First-principles data

ωB97M-V/SMD//B3LYP-D4 run on second transition state in the aqueous cleavage of the Si-O bond of Si(OH)3-OPO(OH)2 (a cluster model of phosphosilicate glass) by HF, 3 further explicit waters, etchant at 1 mol/L, associative path; at this point: Si-O breaks finished: bond order (Wiberg) of the Si–O linkage to the departing fragment = 0.20, net atomic charge of the silicon centre from intrinsic atomic orbitals = 1.97 e, intrinsic atomic orbital (IAO) charge of the departing oxygen = -1.00 e
optB88-vdW//rev-vdW-DF2 run on PF₃/Mo(110), 1.12 nm² cell (remark: at best metastable in rev-vdW-DF2; a forced packing, past saturation) finished: average adsorption energy per adsorbate at a coverage of 7.1 nm⁻² (negative if bound) = -0.81 eV
ωB97M-V/SMD//B3LYP-D4 run on cleavage of the Si–Si bond in the Si cluster model Si(SiH₃)(OH)₂-SiH₃ by NH₃ in water, 3 further explicit waters, etchant at 1 mol/L, associative path (remark: this method missed its lab check) finished: Gibbs free energy of the reactant complex relative to the separated reactants at 25 °C = 16.0 kJ mol⁻¹, activation free energy from the separated reactants to the first transition state (Si–N bond formation) at 25 °C = 48.8 kJ mol⁻¹, relative free energy ΔG of the adduct IM1 at 25 °C (separated reactants taken as zero) = 45.7 kJ mol⁻¹, Gibbs free energy of TS2 (Si–Si bond cleavage) relative to the separated reactants at 25 °C = 89.8 kJ mol⁻¹, relative free energy of the bond-cleaved second intermediate bearing a new group on its center (25 °C, sum of isolated reactants set to zero) = 84.8 kJ mol⁻¹, Gibbs energy ΔG of transition state 3 (hydrogen transfer step) with respect to infinitely separated reactants at 25 °C = 86.0 kJ mol⁻¹
a collision-limit estimate on CCSD(T)//PBE0-D3(BJ) run on gas-phase reaction Si(NMe2)3(OPh) → Si(NMe2)3 + OPh (remark: not checked against measurements) finished: maximum possible log10 k∞ at 200 °C, k∞ in s⁻¹ = -28.4, maximum possible log10 k∞ at 300 °C, k∞ in s⁻¹ = -19.7, maximum possible log10 k∞ at 400 °C, k∞ in s⁻¹ = -13.7
HSE06 on r²SCAN+rVV10 geometries run on wurtzite Al₀.₆₇Sc₀.₃₃N alloyed with Ca and Hf at 2.08% and 2.08% of the cation sites, respectively, stress-free, one quasi-random Al30Sc16HfCaN48 cell, lowest unconstrained path found for polarization reversal in 48 formula units finished: computed energy gap (at the transition state) = 2.7 eV
ωB97M-V//ωB97X-D3(BJ) run on the gas-phase dissociation AlMe2(acac)⁺ → AlMe2⁺ + acac, acac: acetylacetonato (remark: not checked against measurements) finished: dissociation energy (T = 0 K) = 3.93 eV
RPBE//rev-vdW-DF2 run on reaction IrH(PF3)4(g) + SiCl4(g) + 3/2 H2(g) → IrSi(s) + 4 PF3(g) + 4 HCl(g) (remark: this method missed its lab check, putting depositions too far uphill) finished: electronic reaction energy ΔEr = 3.14 eV, thermodynamic driving force as ΔG of reaction at 200 °C, each gas at 1 bar = -0.55 eV, thermodynamic driving force as ΔG of reaction at 300 °C, each gas at 1 bar = -1.26 eV, thermodynamic driving force as ΔG of reaction at 400 °C, each gas at 1 bar = -1.96 eV
B2GP-PLYP-D3(BJ)//ωB97X-D3(BJ) run on gas-phase dissociative electron attachment e⁻ + ZrCp2Me2 → ZrCpMe2 + Cp⁻ (remark: not checked against measurements) finished: 0 K thermochemical limit for the reaction = 2.72 eV
ωB97M-V without VV10//ωB97X-D3(BJ) run on gaseous SCl, name: sulfur monochloride (remark: not checked against measurements) finished: static isotropic electronic polarizability α_iso = 5.36 Å3
r2SCAN run on cation-deficient wurtzite ZnO with 4.17% of cation sites vacant to compensate Al on 8.33% of cation sites, stress-free, one quasi-random Zn42Al4O48 cell (remark: not checked against measurements) finished: piezoelectrically stiffened longitudinal sound velocity along the c axis = 6.36 km/s
ωB97M-V/SMD//B3LYP-D4 run on the transition state in the aqueous cleavage of the Ti-N bond of Ti(OOH)(OH)2-NHTi(OH)3 (a cluster model of titanium nitride in peroxide) by OH⁻, 3 further explicit waters, etchant at 1 mol/L, hydrolysis; at this point: Ti-N breaks finished: bond order (Wiberg) of the Ti–N linkage to the departing fragment = 0.07, net atomic charge of the titanium centre from intrinsic atomic orbitals = 1.37 e, intrinsic atomic orbital (IAO) charge of the departing nitrogen = -0.96 e
r²SCAN+rVV10 run on AlI3 adsorbed on bare Cu(111), coverage 1.14 per nm², intact (remark: partly dissociated, with a bond stretched by over 18%) finished: sum of the net atomic Bader charges over the adsorbate = 0.14 e, ΔΦ = -0.08 eV
DLPNO-CCSD(T)/CBS//B3LYP-D4 plus ωB97M-V/SMD solvation with no outer waters run on the aqueous equilibrium [Cu(H2O)4]⁺ + CH5N ⇌ [Cu(CH5N)(H2O)3]⁺ + H2O, ligand, in any protonation state: methylamine (remark: the same calculation in ωB97M-V/SMD missed its lab check; the method's mean absolute error on like measurements is 9.5 log units) finished: log10 of the complex formation constant at 25 °C = 7.6
RPBE//rev-vdW-DF2 run on cyclo[C(CH₃)(O)CHCHCHCH]_ad → CH₃C(O)CHCHCHCH_ad on the (111) surface of Ir (remark: not checked against measurements) finished: reaction energy for separately adsorbed reactants and products = -0.18 eV
r²SCAN+rVV10 run on adsorbate-free Si(001)-(2×1), reaction SiH3CH3(g) → SiH2CH3* + H* (dissociative adsorption; SiH2CH3 goes to the Sb atom and H to the Si atom) at the two atoms of one dimer (bare Si and bare Sb), 2.36 nm² cell (remark: this method missed its lab check on barriers) finished: Ea (relative to the adsorbed state) = 0.69 eV, transition-state energy relative to the separated reactants = 0.28 eV, activation energy of the reverse reaction = 1.18 eV, maximum uphill energy along the reaction pathway, from any state to any later one = 0.69 eV
HSE06 run on beta-silicon nitride, Ta at an interstitial site (Taᵢ), charge 0, spin 1/2, about S6 symmetry, nucleus: N with 3 Si at 1.75 to 1.76 Å and 1 Ta at 2.44 Å, 2.44 Å from the atom with the most spin, mean of 6 alike finished: ¹⁴N HFC principal value Aii (lowest in magnitude) = -0.69 MHz, intermediate-magnitude principal value of the ¹⁴N hyperfine tensor = -1.16 MHz, A(¹⁴N) principal value (largest in magnitude) = -1.33 MHz, core-polarization correction to the ¹⁴N Fermi-contact hyperfine coupling = 0.03 MHz
HSE06 run on monoclinic zirconia, Co atom occupying a Zr lattice site (Co_Zr), net spin 5 μB at charge +2 and 4 μB at charge +1 (remark: the same atoms are lower as another defect; the spin is unsure; the host itself traps this carrier about as well) finished: (2+/1+) double donor level above the valence band = 0.43 eV, (2+/1+) double donor level below the conduction band = 4.86 eV
harmonic transition-state theory on rev-vdW-DF2 run on surface reaction N₂H₄(ads) + F(ads) → NH₂NH(ads) + HF(ads) on Mo/N-terminated β-Mo₂N(001) (remark: this method missed its lab check on barriers; a lower minimum lies just before the saddle) finished: base-10 logarithm of the per-site forward rate constant in s⁻¹ at 200 °C and unit coverages = 2.5, base-10 logarithm of the per-site forward rate constant in s⁻¹ at 300 °C and unit coverages = 4.3, base-10 logarithm of the per-site forward rate constant in s⁻¹ at 400 °C and unit coverages = 5.6
r2SCAN run on amorphous InGaZnO4 (cooled at 270 K/ps), metal atom (of those within 4 Å) whose 1s level changes most at an O vacancy (charge +2) (remark: such values missed their lab check; a learned potential made the glass; most sites include a lasting rearrangement of the glass) finished: absolute ⁶⁷Zn C_Q (mean of 11 sites where that metal is Zn) = 40.7 MHz, ⁶⁷Zn NMR quadrupolar coupling magnitude abs(C_Q), lowest of 11 Zn sites = 15.0 MHz, ⁶⁷Zn C_Q magnitude (max of 11 Zn sites) = 59.6 MHz, SD (1σ) of abs(C_Q) for ⁶⁷Zn over 11 Zn sites = 13.3 MHz, size of the quadrupole coupling C_Q of ⁶⁷Zn (mean over the 5 sites where it's bonded to 3 O) = 51.7 MHz, size of the quadrupole coupling C_Q of ⁶⁷Zn (mean over the 6 sites where it's bonded to 4 O) = 31.4 MHz
scalar-relativistic r²SCAN run on isolated neutral Zr–Pb diatomic system, lowest electronic state found, relative to the separate atoms (remark: not checked against measurements) finished: two-body interaction energy at 0.35 Å separation = 11001.9 eV, two-body interaction energy at 0.4 Å separation = 7579.6 eV, two-body interaction energy at 0.45 Å separation = 5305.8 eV, two-body interaction energy at 0.5 Å separation = 3797.7 eV, two-body interaction energy at 0.6 Å separation = 2095.9 eV, two-body interaction energy at 0.7 Å separation = 1232.6 eV
optB88-vdW//rev-vdW-DF2 run on Ti(C₂H₅)Cl₃ dissociation into TiCl₃ and C₂H₅ on the Al-terminated (110) surface of γ-TiAl (remark: this method puts whole depositions too far uphill) finished: reaction energy for separately adsorbed reactants and products = 0.37 eV
PBEsol run on wurtzite AlN alloyed with Be and Hf at 4.17% and 4.17% of the cation sites, respectively, stress-free, one quasi-random Al44Be2Hf2N48 cell, uniform polarization reversal through the layered hexagonal structure (remark: the same calculation in r2SCAN+rVV10 missed its lab check; real films switch at far lower fields) finished: Ec (intrinsic, max. path slope, forward) = 23.2 MV/cm, intrinsic coercive field for backward switching, from the steepest slope of the energy path = 23.1 MV/cm
B2GP-PLYP-D3(BJ)//ωB97X-D3(BJ) run on gas-phase DI process e⁻ + SnH₃(OH) → 2e⁻ + SnH₃⁺ + OH (remark: not checked against measurements) finished: 0 K thermochemical limit for the reaction = 11.40 eV
ωB97M-V/SMD//B3LYP-D4 with 12 explicit outer waters run on [TeOF₃(OH)₂]⁻ in aqueous solution, octahedral, singlet finished: total charge on the outer waters from IAO population analysis = -0.08 e